First-principles data

With r2SCAN shifted to the HSE06 gap + SOC, we obtain for Na3AcO3 [Pm-3m] a refractive index extrapolated to infinite wavelength of 1.80, a high-frequency dielectric constant ε∞ of 3.24, a RI at 589 nm of 1.83, a direct absorption edge (α = 1 μm⁻¹) of 1.39 eV, a calculated excess of the optical onset over the energy gap of 0.06 eV and a direct absorption edge (α = 10 μm⁻¹) of 3.74 eV.
With r2SCAN shifted to the HSE06 gap + SOC, we obtain for CsBiHgBr6 [P312] a refractive index extrapolated to infinite wavelength of 1.98, a high-frequency dielectric constant ε∞ of 3.91, a RI at 589 nm of 2.08, a long-wavelength birefringence of 0.024, a birefringence at 589 nm of 0.038 and an Abbe number (νd) of 11.
Calculations on NaZnUN3 [P21/m] with r2SCAN shifted to the HSE06 gap yield a refractive index extrapolated to infinite wavelength of 2.58, a high-frequency dielectric constant ε∞ of 6.66, a RI at 589 nm of 2.81, a long-wavelength birefringence of 0.541, a birefringence at 589 nm of 0.710 and a direct absorption edge (α = 1 μm⁻¹) of 2.61 eV.
With r2SCAN shifted to the HSE06 gap, we obtain for Tl2TiW3O12 [C2] a refractive index extrapolated to infinite wavelength of 2.22, a high-frequency dielectric constant ε∞ of 4.95, a RI at 589 nm of 2.31, a long-wavelength birefringence of 0.119, a birefringence at 589 nm of 0.142 and an Abbe number (νd) of 18.
With r2SCAN+rVV10 shifted to the HSE06 gap, we obtain for C5H12N2O3 [P2/c] a refractive index extrapolated to infinite wavelength of 1.56, a high-frequency dielectric constant ε∞ of 2.44, a RI at 589 nm of 1.57, a long-wavelength birefringence of 0.069, a birefringence at 589 nm of 0.073 and an Abbe number (νd) of 65.
Calculations on KIn(SeO4)2 [R-3] with r2SCAN shifted to the HSE06 gap yield a refractive index extrapolated to infinite wavelength of 1.70, a high-frequency dielectric constant ε∞ of 2.90, a RI at 589 nm of 1.72, a long-wavelength birefringence of 0.010, a birefringence at 589 nm of 0.010 and an Abbe number (νd) of 47.
With r2SCAN shifted to the HSE06 gap + SOC, we obtain for Rb2IBr [R-3m] a refractive index extrapolated to infinite wavelength of 1.66, a high-frequency dielectric constant ε∞ of 2.75, a RI at 589 nm of 1.69, a long-wavelength birefringence of 0.003, a birefringence at 589 nm of 0.003 and an Abbe number (νd) of 30.
With r2SCAN shifted to the HSE06 gap, we obtain for Sm3Si2O6Cl5 [C2/m] a refractive index extrapolated to infinite wavelength of 1.73, a high-frequency dielectric constant ε∞ of 2.99, a RI at 589 nm of 1.75, a long-wavelength birefringence of 0.048, a birefringence at 589 nm of 0.054 and an Abbe number (νd) of 45.
Calculations on CsKGeSe3 [C2/m] with r2SCAN+rVV10 shifted to the HSE06 gap yield a refractive index extrapolated to infinite wavelength of 2.10, a high-frequency dielectric constant ε∞ of 4.40, a RI at 589 nm of 2.21, a long-wavelength birefringence of 0.127, a birefringence at 589 nm of 0.147 and a direct absorption edge (α = 1 μm⁻¹) of 2.71 eV.
With r2SCAN+rVV10 shifted to the HSE06 gap, we obtain for SrGeS3 [C2/m] a refractive index extrapolated to infinite wavelength of 2.29, a high-frequency dielectric constant ε∞ of 5.23, a RI at 589 nm of 2.39, a long-wavelength birefringence of 0.179, a birefringence at 589 nm of 0.209 and an Abbe number (νd) of 16.
With r2SCAN shifted to the HSE06 gap, we obtain for KNaSeO4 [I-4] a refractive index extrapolated to infinite wavelength of 1.47, a high-frequency dielectric constant ε∞ of 2.16, a RI at 589 nm of 1.48, a long-wavelength birefringence of 0.010, a birefringence at 589 nm of 0.010 and an Abbe number (νd) of 54.
Calculations on LiPuO3 [Pnma] with r2SCAN shifted to the HSE06 gap yield a refractive index extrapolated to infinite wavelength of 2.35, a high-frequency dielectric constant ε∞ of 5.54, a RI at 589 nm of 2.63, a long-wavelength birefringence of 0.127, a birefringence at 589 nm of 0.141 and a direct absorption edge (α = 1 μm⁻¹) of 2.31 eV.
With r2SCAN+rVV10 shifted to the HSE06 gap, we obtain for C12H9Cl3N2Sn [P-1] a refractive index extrapolated to infinite wavelength of 1.95, a high-frequency dielectric constant ε∞ of 3.80, a RI at 589 nm of 2.16, a long-wavelength birefringence of 0.647, a birefringence at 589 nm of 1.049 and a direct absorption edge (α = 1 μm⁻¹) of 2.56 eV.
Calculations on SrYCuSeS2 [Cmcm] with r2SCAN shifted to the HSE06 gap yield a refractive index extrapolated to infinite wavelength of 2.42, a high-frequency dielectric constant ε∞ of 5.88, a RI at 589 nm of 2.58, a long-wavelength birefringence of 0.085, a birefringence at 589 nm of 0.106 and a direct absorption edge (α = 1 μm⁻¹) of 2.85 eV.
With r2SCAN+U shifted to the HSE06 gap, we obtain for CoAs2Te2O10 [P-1] a refractive index extrapolated to infinite wavelength of 2.21, a high-frequency dielectric constant ε∞ of 4.89, a RI at 589 nm of 2.29, a long-wavelength birefringence of 0.216, a birefringence at 589 nm of 0.255 and an Abbe number (νd) of 20.
With r2SCAN shifted to the HSE06 gap, we obtain for Cs4BiPa3O12 [Im-3m] a refractive index extrapolated to infinite wavelength of 2.17, a high-frequency dielectric constant ε∞ of 4.70, a RI at 589 nm of 2.29, a direct absorption edge (α = 1 μm⁻¹) of 2.64 eV, a calculated excess of the optical onset over the energy gap of 0.37 eV and a direct absorption edge (α = 10 μm⁻¹) of 2.93 eV.